Computed values

1. La3Ni2 (C2/m): r²SCAN magnetic moment per atom 0.1 μB/atom
2. FeV3Zr2 (P63/mmc): r²SCAN worst-axis ρ0λ 24.1 ×10⁻¹⁶ Ω m²
3. Ga2La5Pd (Pbam): r²SCAN La–Pd nearest-neighbor distance 2.91 Å, La–Ga nearest-neighbor distance 3.22 Å
4. CuLiO4Pd (Imma): r²SCAN largest local spin moment inside an integration sphere 1.01 μ_B, altermagnetic stabilisation energy, min E_other − min EAM -70 meV per magnetic atom
5. Mg2NiPt (I4/mmm): r²SCAN density of states at the Fermi level 0.24 per eV per atom
6. RuAsP (Pmn21): r²SCAN second-order elastic constant C44 161 GPa, second-order elastic constant C55 169 GPa, second-order elastic constant C66 88.9 GPa
7. Al2IrMn (I4/mmm), Mössbauer signal from 193Ir nuclei: r²SCAN isomer shift (IS) at the Ir site relative to Ir metal 0.29 mm/s
8. Cs7Au5H2 (Immm): r²SCAN dip position in the reflection spectrum 600 nm, reflectance at the dip 7 %
9. Mg2Rh3Ge (Cmmm): r²SCAN average volume per atom 14 Å3/atom
10. CuRh2Sr4Zn (P-6m2): r²SCAN+rVV10 average Bader volume of Sr 35.2 Å3, average Bader volume of Rh 33.1 Å3, average Bader volume of Cu 21.7 Å3, average Bader volume of Zn 21.8 Å3
11. ScHfSe3 (C2/m): r²SCAN unscreened free-electron (Drude) plasma energy 3.44 eV, lowest unscreened intraband plasma energy over electric-field directions 2.54 eV, first (lowest) plasmon energy 1.56 eV, width Δ(ħω) of the transparency band above the plasmon 0.57 eV, solar absorptance of an opaque sample 64 %, luminous transmittance T_lum for a 10 nm thin film 67 %
12. Rb2AuF4 (P4/mmm): r²SCAN abs(m_spin) on Au (SOC) 0.54 μ_B